Simulation summary

Compound	Case	Theory	Remark	Shift of the top interface's electron barrier from the stoichiometric interface's [eV]
a shorted capacitor of polar (Pca21) Hf0.5Zr0.5O2 (111) between Pt(111) electrodes	6 cation planes thick, ordered alloy, fcc Pt strained to fit the film, abrupt single-domain model, polarization counted from cubic fluorite, with La in place of all the outermost cations and 1/2 O removed for each outermost cation at its top interface, polarized away from the top interface	LDA on r²SCAN+rVV10 geometries	not checked against measurements; an electrode reconstructed in the reference capacitor	0.91
Mo(110)/w-Al0.67Sc0.33N(0001)/Mo(110) capacitor in short circuit	8 cation planes thick, ordered alloy with zigzag chains of the rarer cation, bcc Mo strained to fit the film, abrupt single-domain model, with Sc in place of all the outermost cations at its top interface, polarized away from the top interface	RPBE on r²SCAN+rVV10 geometries	not checked against measurements; carriers spilled into the film in r2SCAN+rVV10, so barriers and fields reflect a pinned band edge, not the interface	-1.32
(001)-oriented polar orthorhombic HfO2 (space group Pca2_1) between short-circuited titanium-terminated TiN(111) electrodes	8 cation planes thick, rock-salt TiN strained to fit the film, abrupt single-domain model, polarization counted from cubic fluorite, with 1/2 O removed and 1/2 F added for each outermost cation at its top interface, polarized away from the top interface	PBEsol on r²SCAN+rVV10 geometries	not checked against measurements	0.18
polar o-phase (Pca21) Hf0.5Zr0.5O2 (001) layer between two grounded Si-terminated CoSi2 (001) contacts	8 cation planes thick, ordered alloy, fluorite-type CoSi2 strained to fit the film, abrupt single-domain model, polarization counted from cubic fluorite, with 1/2 O removed and 1/2 N added for each outermost cation at its top interface, polarized toward the top interface	PBEsol on r²SCAN+rVV10 geometries	not checked against measurements; the electrode is strained by up to 5.1%	0.48
a shorted capacitor of polar (Pca21) Hf0.5Zr0.5O2 (111) between Ru(0001) electrodes	6 cation planes thick, ordered alloy, hcp Ru strained to fit the film, abrupt single-domain model, polarization counted from cubic fluorite, with Mo in place of all the outermost cations and 1 O added for each outermost cation at its top interface, polarized toward the top interface	PBEsol on r²SCAN+rVV10 geometries	not checked against measurements; rough, as the potential in the film isn't linear; the film became distorted at an interface	0.26
a shorted capacitor of polar (Pca21) Hf0.5Zr0.5O2 (001) between Mo(110) electrodes	8 cation planes thick, ordered alloy, bcc Mo strained to fit the film, abrupt single-domain model, polarization counted from cubic fluorite, with Ti in place of all the outermost cations at its top interface, polarized toward the top interface	LDA on r²SCAN+rVV10 geometries	not checked against measurements	0.66
a shorted capacitor of polar (Pca21) Hf0.5Zr0.5O2 (001) between Ti-ended TiN(111) electrodes	8 cation planes thick, ordered alloy, rock-salt TiN strained to fit the film, abrupt single-domain model, polarization counted from cubic fluorite, with Sc in place of all the outermost cations and 1/2 O removed for each outermost cation at its top interface, polarized toward the top interface	TASK on r²SCAN+rVV10 geometries	not checked against measurements; electrons in the film probably pin an interface's barrier; the film became distorted at an interface; the reference film became distorted at an interface	-0.05
(001)-oriented polar orthorhombic ZrO2 (space group Pca2_1) between short-circuited titanium-terminated TiN(111) electrodes	8 cation planes thick, rock-salt TiN strained to fit the film, abrupt single-domain model, polarization counted from cubic fluorite, with 1/2 O removed and 1/2 F added for each outermost cation at its top interface, polarized toward the top interface	r²SCAN+rVV10	not checked against measurements; a band edge is near the Fermi level in r2SCAN+rVV10, so carriers may spill into the film in the reference capacitor; electrons in the film probably pin an interface's barrier in the reference capacitor	0.43